Computed values

* ZrPtIn [F-43m]: DFT-LDA (remark: without LO-TO splitting) highest Γ-point phonon frequency 182 cm^-1
* tetragonal LaRu2GeP [No. 107]: PBEsol+DMFT largest long-lived d-shell local moment in the paramagnetic state 0.052 μ_B, largest equal-time local magnetic moment of any d shell 1.455 μ_B, quasiparticle mass enhancement 1/Z 1.072
* rhombohedral ZrMoS4 [No. 160]: r²SCAN+D3(BJ) (remark: without LO-TO splitting) highest Γ-point phonon frequency 433 cm^-1
* monoclinic WMoAl2 [No. 6]: AM05 DOS within ~0.2 eV of EF 0.499 states/eV per atom
* Ti6InPb [Pm-3]: N12 DOS within ~0.2 eV of EF 1.568 states/eV per atom
* tetragonal BaYSe2F [No. 123], -2% biaxial strain in the (001) plane: DFT (r2SCAN) (remark: without LO-TO splitting) highest Γ-point phonon frequency 415 cm^-1
* tetragonal SrZrO2Se [No. 99]: DFT (PBEsol) lowest zone-centre optic mode frequency (negative when imaginary) 111.4 cm^-1, mean high-frequency relative permittivity 5.281, orientation-averaged phonon thermal conductivity at 300 K 10.83 W m-1 K-1, lattice thermal conductivity perpendicular to the c axis at 300 K 12.81 W m-1 K-1, lattice thermal conductivity κL along c at 300 K 6.862 W m-1 K-1, average lattice thermal conductivity of the isotopically pure crystal at 300 K 11.02 W m-1 K-1
* hexagonal MgCN2 [No. 194], at 3 GPa: rSCAN calculated electronic band gap 4.09 eV
* hexagonal BI3 [No. 176], at 4 GPa: HSE06+D3 (remark: without LO-TO splitting) highest Γ-point phonon frequency 727 cm^-1
* Ca3Cd2Sb4 [C2/m]: PET-OMat-S (machine-learned potential) average volume per atom 29.0 A^3/atom
* orthorhombic Fe4SbAs [No. 74]: hybrid DFT (HSE06) net magnetization 2.03 μB per atom
* rhombohedral Ba2AgO2I [No. 166]: PET-OMAD-S (machine-learned potential) (remark: without LO-TO splitting) highest Γ-point phonon frequency 535 cm^-1